| Compound | Method | Remark | Result |
|---|---|---|---|
| splitting of chemisorbed AlHBr into adsorbed AlBr and a hydrogen adatom on Al-terminated Al3Ta(110) | optB88-vdW//rev-vdW-DF2 | the same calculation in rev-vdW-DF2 missed its lab check; the top lies below the separated reactants or products | forward activation barrier from the adsorbed reactant 0.51 eV |
| gas-phase reaction SiMe3(NEt2) → SiHMe3 + EtN=CHMe | transition-state theory on r2SCAN-D4//PBE0-D3(BJ) | not checked against measurements | base-10 logarithm of the high-pressure limiting rate constant (in s⁻¹) at 200 °C -22.5; base-10 logarithm of the high-pressure limiting rate constant (in s⁻¹) at 300 °C -16.3; base-10 logarithm of the high-pressure limiting rate constant (in s⁻¹) at 400 °C -11.9 |